Simulation summary

We ran r2SCAN shifted to the HSE06 gap on AlTlNa2F6 [R3, #146] and found that its refractive index in the long-wavelength limit is 1.51, its high-frequency dielectric constant ε_∞ is 2.29, its refractive index at 589 nm is 1.53, its birefringence in the long-wavelength limit is 0.003, its refractive-index anisotropy at 589 nm is 0.001 and its Abbe's number is 44. When HgCa2Sb [Amm2, #38] is calculated with r2SCAN+rVV10, the spectral width of the hyperbolic regime is 1.03 eV and the average interband dielectric loss factor ε″ over the 800–2500 nm band is 3.8. We ran r2SCAN+U on CeAc2CrO6 [Fm-3m] and found that its mean Bader effective charge Q_B of Ce is 1.98 e, its mean Bader effective charge Q_B of Cr is 1.87 e, its mean Bader effective charge Q_B of Ac is 2.24 e and its mean Bader effective charge Q_B of O is -1.39 e. When Pd2SrBa2 [Immm, #71] is calculated with r2SCAN meta-GGA, the spectral width of the hyperbolic regime is 0.00 eV and the average interband dielectric loss factor ε″ over the 800–2500 nm band is 20. We ran r2SCAN meta-GGA on Ni3La2Si2 [C2/m, #12] and found that its mean Bader effective charge Q_B of La is 1.22 e, its mean Bader effective charge Q_B of Ni is -0.60 e and its mean Bader effective charge Q_B of Si is -0.32 e. We ran r2SCAN meta-GGA on InTa4C2As [P-6m2, #187] and found that its n(Ta 5d) per atom summed over filled states is 4.0, its band center ε_5d − E_F of occupied Ta states is -3.81 eV, its n(In 5s) per atom summed over filled states is 1.1, its band center ε_5s − E_F of occupied In states is -6.30 eV, its n(In 5p) per atom summed over filled states is 2.2 and its band center ε_5p − E_F of occupied In states is -3.58 eV. When MnNi2GeO6 [R3, #146] is calculated with HSE06 hybrid DFT, the highest Mn on-site moment magnitude within atom-centered spheres is 2.65 μB, the highest Ni on-site moment magnitude within atom-centered spheres is 1.69 μB and the highest O on-site moment magnitude within atom-centered spheres is 0.10 μB. We ran r2SCAN meta-GGA on IrMn4Nb [F-43m, #216] and found that its absorption cross section per particle volume (C_abs/V) for a small sphere immersed in water, 400 to 700 nm is 10 μm²/μm³ and its absorption cross section per particle volume (C_abs/V) for a small sphere immersed in water, 700 to 1350 nm is 2.8 μm²/μm³. We ran r2SCAN+rVV10 on ordered Rb0.5Na0.5InBr3 [R3, #146] and found that its formation energy relative to the convex hull is 64 meV atom⁻¹, its E_coh per atom is 2.89 eV per atom and its D_calc is 3.96 g/cm³. We ran r2SCAN + spin-orbit coupling on K2Tl2HgBr6 [C2/m] and found that its valence-band spin splitting Δ_v is 0.00 meV, its VB spin-splitting coefficient α is 0.00 eV Å, its spin splitting of the conduction band is 0.00 meV and its spin-splitting coefficient α for conduction electrons is 0.00 eV Å. We ran r2SCAN + spin-orbit coupling on InCu2KCl6 [R-3, #148] and found that its valence-band spin splitting Δ_v is 0.00 meV, its VB spin-splitting coefficient α is 0.00 eV Å, its spin splitting of the conduction band is 0.00 meV and its spin-splitting coefficient α for conduction electrons is 0.00 eV Å. We ran r2SCAN meta-GGA on GaNb6Ta [Pm-3, #200] and found that its interband ε_2 at 0.5 eV is 168, its interband ε_2 at 0.75 eV is 102, its interband ε_2 at 1 eV is 65, its interband ε_2 at 1.25 eV is 49, its interband ε_2 at 1.5 eV is 41 and its interband ε_2 at 2 eV is 28.